First-principles data

Q: What does vdW-DF-cx give for C20H20F6O4PS12 in P-1 (-1.5% uniaxial strain along [010])?
A: The electronic density of states near the Fermi level (within about 0.4 eV) is 0.068 states/eV per atom.

Q: What does r2SCAN give for Ti5Ir6Al in Immm?
A: The electronic density of states near the Fermi level (within about 0.4 eV) is 0.575 states/eV per atom, the Hill-averaged shear modulus GH is 107.8 GPa, the E_Hill is 282.2 GPa, the ν (Hill average) is 0.309, the polycrystalline longitudinal elastic wave velocity vl is 5.389 km s⁻¹ and the polycrystalline shear wave velocity is 2.833 km s⁻¹.